Computed values

Ti2N (dititanium nitride) (No. 136), bound F–vacancy pair, with the vacancy on the Ti site,, F coordinated by 5 Ti and 2 N | DFT (r2SCAN) | shortest F-Ti distance 2.08 Å | shortest F-N distance 2.49 Å | distance of F from the nearest ideal Ti site (a vacated one) 1.67 Å
Si (silicon) (No. 227), (111) coherent twin boundary, free-hole density of 2×10²⁰ /cm³ | PBEsol on r2SCAN geometries (remark: not checked against measurements) | fault energy 5.7 mJ/m²